Simulation summary

K₂₂Ga₆Te₇ in Fm3̄m | DFT-r2SCAN (remark: the magnetic order is undecided) | maximum local moment m_max 0.10 μ_B | saturation magnetic polarisation Js 0.02 T | absolute value of the spin polarization at EF 97 %
Ca₃CdZnAs₂S₂ in P2₁/m | DFT-HSE06 | calculated E_gap 1.7 eV
Hf₃Pt₂CuInSn₂ in Imm2 | DFT-r2SCAN | E_form -0.8 eV/atom
Be₂Ga₅P₅Se₂ in R3m | a search for surface states (r²SCAN) (remark: may differ on a face or cut of like energy) | surface band gap (semilocal DFT) 1.32 eV
Ru₂MnSb in Fm3̄m | DFT-r2SCAN | V/N 15 Å³ per atom
RbY₃(CN₂)₅ in C2/c | DFT-r2SCAN | E_form -0.9 eV/atom
RbBaScMoO6 in F-43m | DFT-r2SCAN | theoretical density 5.66 g/cm3 | energy relative to competing phases 72 meV per atom | cohesive energy (E_coh) 5.79 eV/atom
Fe₅AlSb₂ in I4/mmm | DFT-r2SCAN | theoretical density 6.91 g/cm3 | energy relative to competing phases 119 meV per atom | cohesive energy (E_coh) 3.99 eV/atom | electronic DOS g(EF) 0.48 per eV per atom
BaTeCl in Cmce | DFT-HSE06 | calculated minimum direct band gap 2.12 eV | calculated fundamental gap including spin–orbit effects 1.45 eV
HfNi₁₄Si in P4/mmm, (101) face | DFT-r2SCAN (remark: on the HfNi7 side of (101), N next to Hf, H to Ni) | NH₃ dissociated-state energy with the fragments next to each other (r2SCAN meta-GGA) -1.78 eV
CdI2 in P42/nmc | r²SCAN+D4 | E_form -0.7 eV/atom [observed: CdI2 (phase not stated): formation enthalpy -48.4 kcal/mol (298 K)]
Tc23Ni6Pd15 in Pm | DFT-r2SCAN | B0 254 GPa
antifluorite K₂S, P_S | the study of a defect (r²SCAN+rVV10, against HSE06's band edges) | dopant defect formation energy with EF at the centre of the gap 0.94 eV
NaZn₃InTe₅ in P2₁3 | r²SCAN+rVV10 | net magnetization 0.0 μB/atom
Mo2C in Pnnm, (011) surface | DFT-r2SCAN | work function φ 4.2 eV [observed: Mo2C (phase not stated): work function 4.74 eV]
Bi₂MgTe₄ in R3̄m | r²SCAN+rVV10 | V/N 33 Å³ per atom
IrPd₁₁Au₄Sn₁₃Sb₃ in P3m1, (112̄0) face | DFT (LDA) (remark: perhaps lowered by a distortion) | surface energy 1.1 J/m²
CsAgS in P4/nmm, (001) face | r²SCAN+rVV10 | IE (semilocal DFT) 1.59 eV | semilocal electron affinity χ = E_vac − EC 0.18 eV
PdNb₉S₁₆ in P3̄m1 | DFT-r2SCAN | theoretical density 4.98 g/cm3 | energy relative to competing phases -3 meV per atom | cohesive energy (E_coh) 5.45 eV/atom | electronic DOS g(EF) 0.44 per eV per atom
Mg2RuBr6 in R-3 | DFT-HSE06 | calculated E_gap 3.3 eV
ordered In₀.₁₂₅Ga₀.₈₇₅As in F4̄3m | r²SCAN+rVV10 | B0 72 GPa
TlYTe₂ in R3̄m, Hᵢ | a hydrogen-like model (on r²SCAN+rVV10's band mass) (remark: a hydrogen-like estimate) | acceptor energy level EA measured from the top of the valence band 0.01 eV | ionization energy of the deepest defect level, measured from the nearer band edge 0.01 eV
RaHfTe3 in Cmcm | DFT-HSE06 | calculated minimum direct band gap 0.66 eV | calculated fundamental gap including spin–orbit effects 0.00 eV
CsNaMnAs₂O₆ in Pc | r²SCAN+U | net magnetization 0.0 μB/atom